Computed values

| Crystal | Symmetry | Theory | Result |
|---|---|---|---|
| C6H10ClN3 | C2/c | r²SCAN+rVV10 | m* of holes at 6° from the normal to (100) 4.7 mₑ; m*_h,b 10 mₑ; effective mass of holes at 6° to the c-axis 11 mₑ |
| RaAgF4 | I4/mcm | DFT (r2SCAN) | hole effective mass in the ab plane 11 mₑ |
| Rb4PoSe | P4/mmm | r²SCAN+rVV10 | hole effective mass in the ab plane 4.4 mₑ; hole effective mass along [001] 20 mₑ |
| ZnSe2O5 (zinc diselenite) | Pbcn | DFT (r2SCAN) | hole effective mass along [001] 0.66 mₑ; m*_h,b 2.3 mₑ; m_h* (∥ a) 3.9 mₑ |
| RbHTeOF4 | C2/c | DFT (r2SCAN) | m*_h,b 1.7 mₑ; hole effective mass along [001] 8.9 mₑ |
| orthorhombic dicalcium silicide | - | DFT (r2SCAN) | m_h* (∥ a) 0.23 mₑ; hole effective mass along [001] 1.8 mₑ; m*_h,b 2.0 mₑ |
| CsK2Cu3As2 | R-3m | r²SCAN+rVV10 | hole effective mass in the ab plane 0.78 mₑ; hole effective mass along [001] 1.7 mₑ |
| FrRbAt2O6 | Pm | DFT (r2SCAN) | effective mass of holes at 5° to the c-axis 0.43 mₑ; m* of holes at 5° from the normal to (100) 0.51 mₑ; m*_h,b 0.62 mₑ |